At the GAM level, the (11-20) facet of SrIrNiZn [#160] (6.3 Å thick layer) shows a density of states within about 0.2 eV of the Fermi energy of 0.926 states/eV per atom.

At the r2SCAN+D3(BJ)-ATM level, the (0 1 0) facet of VWAsP [#31] (5.7 Å thick layer) shows a density of states within about 0.2 eV of the Fermi energy of 0.717 states/eV per atom.

According to LDA, the (0001) surface of Sc3Zr [P63/mmc] (10.1 Å film) has a density of states within about 0.2 eV of the Fermi energy of 2.084 states/eV per atom.

According to r2SCAN+SOC, InAl2P2Sb [#156] has a density of states within about 0.2 eV of the Fermi energy of 0.086 states/eV per atom.

At the PBEsol level, the (0 1 0) facet of Sc6O5 [#12] (14.1 Å thick layer) shows a density of states within about 0.2 eV of the Fermi energy of 0.571 states/eV per atom.

According to HSEsol, the (1 1 0) facet of Y3PdAg2 [#123] (5.0 Å thick layer) has a density of states within about 0.2 eV of the Fermi energy of 0.716 states/eV per atom.

According to HSE06, a thin (100)-oriented layer of Pt5Ag6 (roughly 9 Å in thickness, corresponding to a {211} face of the cubic parent) has a density of states within about 0.2 eV of the Fermi energy of 0.369 states/eV per atom.

At the r2SCAN level, ordered W0.5Mo0.5GeSi [#38] shows a density of states within about 0.2 eV of the Fermi energy of 0.094 states/eV per atom.

According to HISS, a thin (110)-oriented layer of NbRh2Al (approximately 8 Å thick, with Ga on the outermost Al sites) has a density of states within about 0.2 eV of the Fermi energy of 0.681 states/eV per atom.

At the r2SCAN level, the (0 0 1) facet of Mn3P [#63] (6.9 Å thick layer) (remark: not the ground state) shows a density of states within about 0.2 eV of the Fermi energy of 0.588 states/eV per atom, a DOS spin polarization near EF of -24.27 % and a maximum local spin moment of 4.059 Bohr magnetons.

According to WC, the (0001) surface of Ir [P63/mmc] (15.5 Å film) has a density of states within about 0.2 eV of the Fermi energy of 1.260 states/eV per atom.

According to r2SCAN+SOC, Zr2S [#164] has a density of states within about 0.2 eV of the Fermi energy of 0.354 states/eV per atom and an average vF of 3.884 10⁵ m/s.